Calculations on YSc4GaN6 (Cmmm) with PBEsol (remark: without LO-TO splitting) yield a highest optical phonon frequency at Γ of 601 cm^-1.
Calculations on F2N2Sr2Ti (I4/mmm) (at p = 10 GPa) with PBE (remark: doubtful: the gap is so narrow that the bands may be inverted) yield an effective mass of electrons of 0.13 m0.
Calculations on BaO6PbSnTi (P4/nmm) with SevenNet-l3i5+D3(BJ) (machine-learned potential) yield a volume per atom of 13.4 Å³/atom.
With SevenNet-0 (machine-learned potential), we obtain for wurtzite MgO a total energy with respect to the NaCl-type structure of 79.00 meV atom⁻¹.